compound & symmetry & system & method & remark & result \\
\hline
Hf₃S & Cmcm, no. 63 & - & r²SCAN & - & mass per unit volume 12.57 g/cm3; energy relative to competing phases 94 meV per atom; cohesive energy (E_coh) 6.34 eV atom⁻¹; density of states at the Fermi level 0.56 per eV per atom \\
ordered NbSe₀.₂₅S₁.₇₅ & P3̄m1, no. 164 & - & r2SCAN+rVV10 & - & formation energy per atom -1.20 eV atom⁻¹ \\
Na₂MgPd₂ & I4/mmm, no. 139 & - & r²SCAN & - & net spin moment 0.00 μB per atom \\
CaGa₂Te₄ & I4̄, no. 82 & - & r²SCAN & - & formation energy per atom -0.77 eV atom⁻¹ \\
MoCoP & P6̄2m, no. 189 & - & r²SCAN & - & G 141 GPa; Young's modulus of elasticity 360 GPa \\
Sc₂Se₃ & R3̄c, no. 167 & - & r2SCAN+rVV10 & - & net spin moment 0.00 μB per atom \\
Ta₂O₃ & P4/mmm, no. 123 & - & r²SCAN & - & B0 221 GPa \\
InGaF4 & Pnma & - & r²SCAN & - & net spin moment 0.00 μB per atom \\
Mg3(SO4)2(SeO4) & Pnma & (120) surface & r²SCAN & perhaps lowered by a distortion & E_surf 0.77 J m⁻² \\
PbLa₃Sb₄S₁₂ & P1, no. 1 & (100) facet & RPBE & relaxed again to a volume 11% larger than its try's & RPBE adsorption energy of H -0.92 eV \\
Ba₂MgCrO₆ & Fm3̄m, no. 225 & - & r2SCAN+U & - & mass per unit volume 5.94 g/cm3; energy relative to competing phases 116 meV per atom \\
CsTh₂As₂P & P3̄m1, no. 164 & temperature: 300 & Boltzmann equation in r2SCAN+rVV10 & - & average lattice thermal conductivity at 300 K from the Boltzmann transport equation with r2SCAN 2.92 W/(m K); lowest directional κL at 300 K (r2SCAN, phonon BTE) 1.77 W/(m K); κL,max/κL,min at 300 K (r2SCAN, BTE) 1.98; mean relative phonon linewidth at 300 K (BTE, r2SCAN) 1.30 %; r2SCAN BTE coherent share of κ_lat at 300 K 2.00 % \\
HfNiAl & Pnma & - & r²SCAN & - & formation energy per atom -0.62 eV atom⁻¹ \\
AuHf₂(PO₄)₃ & C2, no. 5 & - & r²SCAN & - & atomic volume 14.4 Å³ per atom \\
ScPt₇ & Fm3̄m, no. 225 & - & PBEsol & - & formation energy per atom -0.52 eV atom⁻¹ \\
Au₄Sb₄P₈IF₄₇ & P1, no. 1 & - & HSE06+D3 & - & atomic volume 16.9 Å³ per atom \\